r²SCAN+rVV10 run on InZnTlI₄ in P2₁/m finished: electric field gradient V_zz at Tl = 8.05 ×10²¹ V/m², η_Q(Tl) = 0.82, electric field gradient V_zz at Zn = 1.04 ×10²¹ V/m², η_Q(Zn) = 0.59, Zn NQCC (absolute value) = 3.07 MHz, highest nuclear quadrupole resonance frequency of zinc = 0.869 MHz
DFT-r2SCAN run on PtNiLa₄ in P2₁/m finished: K_0 = 39 GPa
DFT-r2SCAN run on Sn₂Ag₂Ca in I4/mmm finished: real part of the dielectric function at 633 nm = 1.3, imaginary part of the relative permittivity at 633 nm = 12
DFT-r2SCAN run on GaPd₆Fe₂ in Fmmm finished: atomic volume = 14.4 A^3/atom
DFT-r2SCAN run on Ir₂Mg₄B₃ in C2/m finished: unscreened free-carrier plasma energy ħω_p = 4.07 eV, smallest principal Drude plasma energy ħω_p = 3.29 eV, energy of the lowest plasmon mode = 19.19 eV, α_s (opaque sample) = 53 %, VLT (10 nm film) = 42 %, spectral width of the hyperbolic regime = 0.00 eV
r²SCAN shifted to the HSE06 gap run on Li2HoSbS4 in P2/m finished: refractive index at 589 nm nearly normal to the bc plane = 2.91, refractive index along the b axis at 589 nm = 3.18, refractive index (589 nm, 7° from c) = 3.21
r²SCAN+rVV10 run on LaMg3Sb3 in R-3 finished: mean Bader basin volume V_Bader of La = 24.3 Å³, mean Bader basin volume V_Bader of Mg = 7.8 Å³, mean Bader basin volume V_Bader of Sb = 55.7 Å³
r²SCAN+rVV10 run on BiCuEu in P6₃/mmc finished: electric field gradient V_zz at Eu = -0.30 ×10²¹ V/m², η_Q(Eu) = 0.00, Eu NQCC (absolute value) = 6.58 MHz, highest nuclear quadrupole resonance frequency of europium = 1.97 MHz, electric field gradient V_zz at Cu = 5.50 ×10²¹ V/m², η_Q(Cu) = 0.00
r²SCAN+U run on PbCr3(BO3)4 in R32 finished: magnetization = 0.47 T, degree of spin polarisation at the Fermi energy = 97 %
r²SCAN+U run on PdNi₃O₆ in R3 finished: CBM effective mass = 1.70 m0
DFT-r2SCAN run on GaFeLa₃S₇ in P6₃ finished: maximum spin moment within an atomic sphere = 3.36 μ_B, mean spin-splitting energy over the uppermost 1 eV of the occupied bands = 0.012 eV, splitting between spin-up and spin-down bands averaged over the bottom 1 eV of empty states = 0.006 eV, energy of the lowest competing magnetic order relative to the lowest altermagnetic order = 0.1 meV per magnetic atom
r²SCAN+U run on CoY₂O₅ in Pnma finished: formation energy from the elements = -2.78 eV per atom